Calculated properties

Calculations on negative charge carriers (e⁻) in SnAg₂BaSe₂S₂ (space group C2) with r2SCAN + SOC (remark: The undoped crystal's own electrons and holes change the coefficient by 10 μV/K or more up to 10¹⁸ per cm³ at 900 K, and the second set's often at heavier doping and lower temperature too. Those values hang on the gap, and on giving electrons and holes the same relaxation time. r2SCAN usually makes a gap too narrow. HSE06 gives these bands a gap of 1.10 eV) yield a S (600 K, doping 1e+18 cm⁻³) of -431 uV/K, a S (600 K, doping 1e+19 cm⁻³) of -242 uV/K, a S (600 K, doping 1e+20 cm⁻³) of -93 uV/K and a S (600 K, doping 1e+21 cm⁻³) of -60 uV/K. With HSE06 + SOC, we obtain for holes in Mg4CdS5 (space group I-4m2) a S (600 K, doping 1e+18 cm⁻³) of 734 uV/K, a S (600 K, doping 1e+19 cm⁻³) of 536 uV/K, a S (600 K, doping 1e+20 cm⁻³) of 338 uV/K and a S (600 K, doping 1e+21 cm⁻³) of 144 uV/K. With r2SCAN + SOC, we obtain for holes in SrBaO₂ (space group P4/mmm) a S (600 K, doping 1e+18 cm⁻³) of 692 uV/K, a S (600 K, doping 1e+19 cm⁻³) of 495 uV/K, a S (600 K, doping 1e+20 cm⁻³) of 302 uV/K and a S (600 K, doping 1e+21 cm⁻³) of 143 uV/K. Calculations on holes in Li(NH3)B3H8 (space group Cc) with r2SCAN + SOC (remark: The holes are so heavy that they may hop rather than move in bands, which the calculation assumes) yield a S (600 K, doping 1e+18 cm⁻³) of 797 uV/K, a S (600 K, doping 1e+19 cm⁻³) of 598 uV/K, a S (600 K, doping 1e+20 cm⁻³) of 400 uV/K and a S (600 K, doping 1e+21 cm⁻³) of 198 uV/K. With HSE06 + SOC, we obtain for holes in K₂SiAs₂ (space group Ibam) a S (600 K, doping 1e+18 cm⁻³) of 657 uV/K, a S (600 K, doping 1e+19 cm⁻³) of 459 uV/K, a S (600 K, doping 1e+20 cm⁻³) of 266 uV/K and a S (600 K, doping 1e+21 cm⁻³) of 94 uV/K. With HSE06 + SOC, we obtain for negative charge carriers (e⁻) in SrBa₃Si₈O₈N₈ (space group P1) a S (600 K, doping 1e+18 cm⁻³) of -580 uV/K, a S (600 K, doping 1e+19 cm⁻³) of -381 uV/K, a S (600 K, doping 1e+20 cm⁻³) of -184 uV/K and a S (600 K, doping 1e+21 cm⁻³) of -39 uV/K. With r2SCAN + SOC, we obtain for negative charge carriers (e⁻) in 3R-WSe₂ (remark: The undoped crystal's own electrons and holes change the coefficient by 10 μV/K or more up to 10¹⁸ per cm³ at 900 K, and the second set's often at heavier doping and lower temperature too. Those values hang on the gap, and on giving electrons and holes the same relaxation time. r2SCAN usually makes a gap too narrow. HSE06 gives these bands a gap of 1.36 eV) a S (600 K, doping 1e+18 cm⁻³) of -616 uV/K, a S (600 K, doping 1e+19 cm⁻³) of -420 uV/K, a S (600 K, doping 1e+20 cm⁻³) of -236 uV/K and a S (600 K, doping 1e+21 cm⁻³) of -120 uV/K. With r2SCAN + SOC, we obtain for negative charge carriers (e⁻) in Pd₂Ni₂TiHf₂As₄ (space group Pm) (remark: The undoped crystal's own electrons and holes change the coefficient by 10 μV/K or more up to 10²⁰ per cm³ at 300 K, up to 10²¹ at 600 K and up to 10²¹ at 900 K, and the second set's often at heavier doping and lower temperature too. Those values hang on the overlap, and on giving electrons and holes the same relaxation time. r2SCAN can close a real gap. HSE06 gives these bands no gap) a S (600 K, doping 1e+18 cm⁻³) of 0 uV/K, a S (600 K, doping 1e+19 cm⁻³) of -1 uV/K, a S (600 K, doping 1e+20 cm⁻³) of -12 uV/K and a S (600 K, doping 1e+21 cm⁻³) of -69 uV/K. Calculations on negative charge carriers (e⁻) in CaLi₂SiO₄ (space group I4̄2m) with r2SCAN + SOC yield a S (600 K, doping 1e+18 cm⁻³) of -497 uV/K, a S (600 K, doping 1e+19 cm⁻³) of -302 uV/K and a S (600 K, doping 1e+20 cm⁻³) of -127 uV/K. Calculations on electrons in InGaAl2O6 (space group C2/c) with HSE06 + SOC yield a S (600 K, doping 1e+18 cm⁻³) of -453 uV/K, a S (600 K, doping 1e+19 cm⁻³) of -260 uV/K and a S (600 K, doping 1e+20 cm⁻³) of -97 uV/K. With HSE06 + SOC, we obtain for negative charge carriers (e⁻) in chalcopyrite AlCuS₂ a S (600 K, doping 1e+18 cm⁻³) of -551 uV/K, a S (600 K, doping 1e+19 cm⁻³) of -356 uV/K, a S (600 K, doping 1e+20 cm⁻³) of -186 uV/K and a S (600 K, doping 1e+21 cm⁻³) of -67 uV/K. With r2SCAN + SOC, we obtain for electrons in CuInHfS4 (space group Imma) (remark: The undoped crystal's own electrons and holes change the coefficient by 10 μV/K or more up to 10¹⁸ per cm³ at 600 K and up to 10¹⁹ at 900 K, and the second set's often at heavier doping and lower temperature too. Those values hang on the gap, and on giving electrons and holes the same relaxation time. r2SCAN usually makes a gap too narrow. HSE06 gives these bands a gap of 1.29 eV) a S (600 K, doping 1e+18 cm⁻³) of -421 uV/K, a S (600 K, doping 1e+19 cm⁻³) of -275 uV/K, a S (600 K, doping 1e+20 cm⁻³) of -122 uV/K and a S (600 K, doping 1e+21 cm⁻³) of -56 uV/K. Calculations on holes in CdMgSi₂P₄ (space group I4̄) with HSE06 + SOC yield a S (600 K, doping 1e+18 cm⁻³) of 713 uV/K, a S (600 K, doping 1e+19 cm⁻³) of 516 uV/K, a S (600 K, doping 1e+20 cm⁻³) of 328 uV/K and a S (600 K, doping 1e+21 cm⁻³) of 157 uV/K. With r2SCAN + SOC, we obtain for negative charge carriers (e⁻) in GeSe (space group R3̄m) (remark: The undoped crystal's own electrons and holes change the coefficient by 10 μV/K or more up to 10¹⁹ per cm³ at 300 K, up to 10²⁰ at 600 K and up to 10²⁰ at 900 K, and the second set's often at heavier doping and lower temperature too. Those values hang on the gap, and on giving electrons and holes the same relaxation time. r2SCAN usually makes a gap too narrow. HSE06 gives these bands a gap of 0.23 eV) a S (600 K, doping 1e+18 cm⁻³) of -98 uV/K, a S (600 K, doping 1e+19 cm⁻³) of -141 uV/K, a S (600 K, doping 1e+20 cm⁻³) of -187 uV/K and a S (600 K, doping 1e+21 cm⁻³) of -74 uV/K. Calculations on electrons in YRh3Si2 (space group P6/mmm) with HSE06 + SOC yield a S (600 K, doping 1e+18 cm⁻³) of -4 uV/K, a S (600 K, doping 1e+19 cm⁻³) of -4 uV/K, a S (600 K, doping 1e+20 cm⁻³) of -5 uV/K and a S (600 K, doping 1e+21 cm⁻³) of -7 uV/K. With r2SCAN + SOC, we obtain for holes in AgSc(SO4)2 (space group C2/m) (remark: The holes are so heavy that they may hop rather than move in bands, which the calculation assumes) a S (600 K, doping 1e+18 cm⁻³) of 787 uV/K, a S (600 K, doping 1e+19 cm⁻³) of 588 uV/K, a S (600 K, doping 1e+20 cm⁻³) of 389 uV/K and a S (600 K, doping 1e+21 cm⁻³) of 186 uV/K. Calculations on holes in LaSr₃P₃ (space group P2₁3) with HSE06 + SOC yield a S (600 K, doping 1e+18 cm⁻³) of 558 uV/K, a S (600 K, doping 1e+19 cm⁻³) of 362 uV/K, a S (600 K, doping 1e+20 cm⁻³) of 183 uV/K and a S (600 K, doping 1e+21 cm⁻³) of 47 uV/K. With r2SCAN + SOC, we obtain for holes in AgNbTeO6 (space group P-31c) (remark: The undoped crystal's own electrons and holes change the coefficient by 10 μV/K or more up to 10¹⁸ per cm³ at 600 K and up to 10¹⁹ at 900 K, and the second set's often at heavier doping and lower temperature too. Those values, of which some even have their sign reversed, hang on the gap, and on giving electrons and holes the same relaxation time. r2SCAN usually makes a gap too narrow. HSE06 gives these bands a gap of 1.99 eV) a S (600 K, doping 1e+18 cm⁻³) of 721 uV/K, a S (600 K, doping 1e+19 cm⁻³) of 575 uV/K, a S (600 K, doping 1e+20 cm⁻³) of 378 uV/K and a S (600 K, doping 1e+21 cm⁻³) of 187 uV/K. Calculations on holes in Cd₃O₂Cl₂ (space group P2₁/c) with HSE06 + SOC yield a S (600 K, doping 1e+18 cm⁻³) of 730 uV/K, a S (600 K, doping 1e+19 cm⁻³) of 532 uV/K, a S (600 K, doping 1e+20 cm⁻³) of 336 uV/K and a S (600 K, doping 1e+21 cm⁻³) of 159 uV/K. Calculations on holes in La₂H₅ (space group I4₁/amd) with r2SCAN + SOC (remark: The undoped crystal's own electrons and holes change the coefficient by 10 μV/K or more up to 10²¹ per cm³ at 300 K, up to 10²¹ at 600 K and up to 10²¹ at 900 K, and the second set's often at heavier doping and lower temperature too. Those values, of which some even have their sign reversed, hang on the overlap, and on giving electrons and holes the same relaxation time. r2SCAN can close a real gap. HSE06 gives these bands no gap) yield a S (600 K, doping 1e+18 cm⁻³) of -12 uV/K, a S (600 K, doping 1e+19 cm⁻³) of -12 uV/K, a S (600 K, doping 1e+20 cm⁻³) of -11 uV/K and a S (600 K, doping 1e+21 cm⁻³) of -6 uV/K. Calculations on electrons in PaOBr3 (space group C2/m) with r2SCAN + SOC (remark: The electrons are so heavy that they may hop rather than move in bands, which the calculation assumes) yield a S (600 K, doping 1e+18 cm⁻³) of -834 uV/K, a S (600 K, doping 1e+19 cm⁻³) of -636 uV/K, a S (600 K, doping 1e+20 cm⁻³) of -437 uV/K and a S (600 K, doping 1e+21 cm⁻³) of -234 uV/K. With r2SCAN + SOC, we obtain for holes in Hf2ZrNiPd3As4 (space group Pm) (remark: The undoped crystal's own electrons and holes change the coefficient by 10 μV/K or more up to 10²⁰ per cm³ at 300 K, up to 10²¹ at 600 K and up to 10²¹ at 900 K, and the second set's often at heavier doping and lower temperature too. Those values, of which some even have their sign reversed, hang on the overlap, and on giving electrons and holes the same relaxation time. r2SCAN can close a real gap. HSE06 gives these bands no gap) a S (600 K, doping 1e+18 cm⁻³) of 3 uV/K, a S (600 K, doping 1e+19 cm⁻³) of 3 uV/K, a S (600 K, doping 1e+20 cm⁻³) of 10 uV/K and a S (600 K, doping 1e+21 cm⁻³) of 41 uV/K. Calculations on holes in Sc₂Sr₃O₆ (space group I4/mmm) with r2SCAN + SOC yield a S (600 K, doping 1e+18 cm⁻³) of 642 uV/K, a S (600 K, doping 1e+19 cm⁻³) of 444 uV/K, a S (600 K, doping 1e+20 cm⁻³) of 249 uV/K and a S (600 K, doping 1e+21 cm⁻³) of 98 uV/K. With HSE06 + SOC, we obtain for holes in SiO₂ (space group Cmc2₁) (remark: The holes are so heavy that they may hop rather than move in bands, which the calculation assumes) a S (600 K, doping 1e+18 cm⁻³) of 767 uV/K, a S (600 K, doping 1e+19 cm⁻³) of 568 uV/K, a S (600 K, doping 1e+20 cm⁻³) of 370 uV/K and a S (600 K, doping 1e+21 cm⁻³) of 174 uV/K.